Simulation summary

At the TM level, 1T-VTe2 (P-3m1) (+0.5% [0001] uniaxial strain) shows a density of electronic states g(E) within roughly 0.2 eV on either side of the Fermi level of 0.752 states/eV per atom, a Fermi-surface average of vF of 2.329 10⁵ m/s, a degree of spin polarisation around EF of 51.13 % and a max. atomic spin moment ms of 1.185 μ_B.